{"formula": "orthorhombic Li3AlSiO5", "sg": "Pna21", "xc": "r2SCAN", "elastic constant (C11) [GPa]": 175, "elastic constant (C12) [GPa]": 60.7, "elastic constant (C13) [GPa]": 50.6, "elastic constant (C22) [GPa]": 146, "elastic constant (C23) [GPa]": 49.6, "elastic constant (C33) [GPa]": 171}
{"formula": "trigonal Cs2SeF6", "sg": "P-3m1", "xc": "r2SCAN", "elastic constant (C11) [GPa]": 45.7, "elastic constant (C12) [GPa]": 19.5, "elastic constant (C13) [GPa]": 15.7, "elastic constant (C33) [GPa]": 30.8, "elastic constant (C44) [GPa]": 12.2, "elastic constant (C14) [GPa]": -3.5}
{"formula": "V2OF5", "sg": "P1", "xc": "r2SCAN+U", "elastic constant (C11) [GPa]": 69.9, "elastic constant (C12) [GPa]": -27.8, "elastic constant (C13) [GPa]": 23.0, "elastic constant (C22) [GPa]": 74.0, "elastic constant (C23) [GPa]": 28.1, "elastic constant (C33) [GPa]": 115}
{"formula": "orthorhombic ScFe6Al6", "sg": "Immm", "xc": "r2SCAN", "elastic constant (C44) [GPa]": 51.8, "elastic constant (C55) [GPa]": 107, "elastic constant (C66) [GPa]": 58.8}